{"compound": "CaYAgS3", "space_group": "P21/m", "system": "(100) surface, 14.6 Å film", "method": "DFT (PBEsol)", "ionisation energy [eV]": 5.55}